Computed values

Task: estimate the r²SCAN shifted to the HSE06 gap result for Ba$_7$Sc$_6$Al$_2$O$_{19}$ (#194).
Answer: refractive index at 589 nm (across c) 1.96 and refractive index at 589 nm (along c) 2.01

Task: estimate the r²SCAN+rVV10 result for C$_{10}$H$_{22}$PPt (#2).
Answer: mean Bader basin volume (Pt) 23.9 Å³, mean Bader basin volume (C) 9.5 Å³, mean Bader basin volume (P) 13.2 Å³ and mean Bader basin volume (H) 6.8 Å³

Q: What does r²SCAN give for Sr$_2$ZnSbO$_6$ (#148)?
A: The electrons per atom (filled shells, O 2p) is 5.2 and the band centre from the Fermi level (filled shells, O 2p) is -1.85 eV.

Task: estimate the r²SCAN result for K2Zn(H2P2O7)2·2H2O (P-1).
Answer: electron density of states mass 0.52 m_e, effective density of conduction states at 300 K 9.4e+18 per cm³, distance to the next conduction band 2.27 eV, hole mass 9.3 m_e, hole density of states mass 8.5 m_e and effective density of valence states at 300 K 6.2e+20 per cm³

Q: What does r²SCAN give for NiPtZn (#12)?
A: The plasma frequency is 5.16 eV, the rms Fermi velocity is 5.12 ×10⁵ m/s, the resistivity times mean free path is 11.9 ×10⁻¹⁶ Ω m², the lowest plasma frequency is 4.66 eV, the highest plasma frequency is 5.62 eV and the resistivity times mean free path along best axis is 11.1 ×10⁻¹⁶ Ω m².

Task: estimate the r²SCAN shifted to the HSE06 gap result for CaZn$_2$IrO$_6$ (#15).
Answer: refractive index at long wavelengths 2.58, electronic permittivity 6.64, refractive index at 589 nm 3.63, birefringence at long wavelengths 0.149, birefringence at 589 nm 0.373 and onset of direct absorption at 1 per μm 1.94 eV

Task: estimate the r²SCAN result for FrAm(SO4)2 (P-1).
Answer: mean Bader charge (Fr) 0.95 e, mean Bader charge (Am) 2.29 e, mean Bader charge (S) 4.09 e and mean Bader charge (O) -1.43 e

Task: estimate the r²SCAN+rVV10 result for Ca$_4$PS$_2$ (#63).
Answer: formation energy -1.8 eV/atom

Q: What does r²SCAN+U+rVV10 give for Tl2Mn(SO4)2·6H2O (P21/c)?
A: The electron mass (at 3° from a) is 0.67 m_e, the electron mass (at 3° from the normal to the ab plane) is 0.88 m_e and the electron mass (along b) is 1.9 m_e.

Task: estimate the r²SCAN+rVV10 result for C$_{32}$H$_{26}$O$_8$ (#2).
Answer: distance to the next valence band 0.16 eV

Task: estimate the r²SCAN result for Zr6TaRh5 (Immm).
Answer: interband ε2 (0.5 eV) 99, interband ε2 (0.75 eV) 65, interband ε2 (1 eV) 50, interband ε2 (1.25 eV) 43, interband ε2 (1.5 eV) 33 and interband ε2 (2 eV) 22

Task: estimate the r²SCAN result for MgZrZn2 (P4/mmm).
Answer: states at the Fermi level 0.50 per eV per atom